crystal  symmetry  case  theory  remark  result
Mg₃La₄Sc  -  (110)-oriented slab, ca. 11 Å thick  DFT-r2SCAN  -  density of states within about 0.2 eV of the Fermi energy 1.155 states/eV per atom
MgLa2Zn  Fm-3m  (110) surface, 5.4 Å film  DFT-r2SCAN  -  density of states within about 0.2 eV of the Fermi energy 1.354 states/eV per atom
CoAl  P3m1  -  DFT-PBEsol  -  density of states within about 0.2 eV of the Fermi energy 0.910 states/eV per atom; spin polarization near the Fermi level -39.38 %; largest local spin magnetic moment μ_spin 1.342 μ_B
Sr₂MgAu (110) surface  P4/mmm  t_film = 8.1 Å  r²SCAN+SOC  doubtful  density of states within about 0.2 eV of the Fermi energy 0.844 states/eV per atom
LaPdZnGa2  I-4m2  (100) surface, 8.7 Å film  DFT-HSE06  -  density of states within about 0.2 eV of the Fermi energy 0.390 states/eV per atom
AgSnBi (110) surface  I4mm  t_film = 11.9 Å  BLYP  -  density of states within about 0.2 eV of the Fermi energy 0.397 states/eV per atom
ScAlGe (100) surface  P4/nmm  t_film = 11.6 Å  DFT-r2SCAN  -  density of states within about 0.2 eV of the Fermi energy 0.516 states/eV per atom
GdAgSi (101̄0) surface  P6̄2m  t_film = 12.1 Å  DFT-PBEsol  -  density of states within about 0.2 eV of the Fermi energy 0.365 states/eV per atom; spin polarization near the Fermi level 5.40 %; largest local spin magnetic moment μ_spin 6.999 μ_B
Pt₂AuZn₇ (112̄0) surface  P3m1  t_film = 6.4 Å  DFT-HSE06  doubtful  density of states within about 0.2 eV of the Fermi energy 0.339 states/eV per atom
TiTaNi₂Si₂ (010) surface  Amm2  t_film = 7.9 Å  DFT-HSE06  -  density of states within about 0.2 eV of the Fermi energy 0.423 states/eV per atom
MoRh₂Cu  I4/mmm  -  BEEF-vdW  -  density of states within about 0.2 eV of the Fermi energy 0.592 states/eV per atom; ⟨vF⟩ 4.657 10⁵ m/s
Hf₂ZrTiN₄ (010) surface  C2/m  t_film = 6.3 Å  DFT (LDA)  -  density of states within about 0.2 eV of the Fermi energy 0.504 states/eV per atom
Au₃Sn₄  -  (100)-oriented slab, thickness: approx. 8 Å, indexing: ordered cell, substitution: In for outermost Sn  DFT-HSE06  -  density of states within about 0.2 eV of the Fermi energy 0.352 states/eV per atom
hexagonal ZrPt₃ (0001) surface  -  t_film = 6.9 Å  DFT-PBEsol  -  density of states within about 0.2 eV of the Fermi energy 0.621 states/eV per atom
Sc2Ni3Zn  P63/mmc  (10-10) surface, 8.6 Å film  DFT-PBEsol  -  density of states within about 0.2 eV of the Fermi energy 0.810 states/eV per atom
MgHfZrZn (110) surface  P4mm  t_film = 6.5 Å  BLYP  -  density of states within about 0.2 eV of the Fermi energy 1.067 states/eV per atom
ZrNiGe (001) surface  Pnma  t_film = 7.3 Å  DFT-PBEsol  -  density of states within about 0.2 eV of the Fermi energy 0.862 states/eV per atom
Au₃AgSn₃ (0001) surface  R3̄  t_film = 11.5 Å  DFT-r2SCAN  doubtful  density of states within about 0.2 eV of the Fermi energy 0.346 states/eV per atom
Zr4PtAg  P4/mmm  (110) surface, 9.4 Å film  DFT-HSE06  -  density of states within about 0.2 eV of the Fermi energy 0.716 states/eV per atom
W₇Ag (100) surface  Cmmm  t_film = 7.9 Å  DFT-HSE06  -  density of states within about 0.2 eV of the Fermi energy 0.552 states/eV per atom
HfRuGa (101̄0) surface  P6̄2m  t_film = 6.1 Å  DFT-PBEsol  -  density of states within about 0.2 eV of the Fermi energy 1.021 states/eV per atom
FeNiGe (112̄0) surface  P6₃/mmc  t_film = 8.0 Å  DFT-PBEsol  not the ground state  density of states within about 0.2 eV of the Fermi energy 0.974 states/eV per atom; spin polarization near the Fermi level -55.39 %; largest local spin magnetic moment μ_spin 2.423 μ_B
Mn₂CoSb  F4̄3m  -  DFT-HSE06  doubtful  density of states within about 0.2 eV of the Fermi energy 0.132 states/eV per atom; spin polarization near the Fermi level 92.91 %; largest local spin magnetic moment μ_spin 3.777 μ_B
CaPd2In7  I4/mmm  (100) surface, 4.6 Å film  r²SCAN+SOC  -  density of states within about 0.2 eV of the Fermi energy 0.668 states/eV per atom
RhNi₃Se₈  P3̄m1  2D slab, 1L  r²SCAN+D3(BJ)  -  density of states within about 0.2 eV of the Fermi energy 0.360 states/eV per atom
Fe₂Co₂Ge  R3̄m  -  DFT (LDA)  -  density of states within about 0.2 eV of the Fermi energy 0.827 states/eV per atom; spin polarization near the Fermi level -44.41 %; largest local spin magnetic moment μ_spin 2.443 μ_B
IrIn₂  I4/mcm  -  DFT-PBEsol  -  density of states within about 0.2 eV of the Fermi energy 0.484 states/eV per atom
IrAl₃ (100) surface  P4₂/mnm  t_film = 6.5 Å  v2-sregTM  -  density of states within about 0.2 eV of the Fermi energy 0.427 states/eV per atom
HfSbTe  Immm  -  r²SCAN+rVV10  -  density of states within about 0.2 eV of the Fermi energy 0.170 states/eV per atom
MoCo3Al2  P4/mmm  (101) surface, 10.5 Å film  DFT-r2SCAN  -  density of states within about 0.2 eV of the Fermi energy 0.636 states/eV per atom
VSn2  I4/mcm  (101) surface, 8.3 Å film  DFT-HSE06  -  density of states within about 0.2 eV of the Fermi energy 0.445 states/eV per atom
ZrInTe (100) surface  I4/mmm  t_film = 6.0 Å  DFT-HSE06  doubtful  density of states within about 0.2 eV of the Fermi energy 0.549 states/eV per atom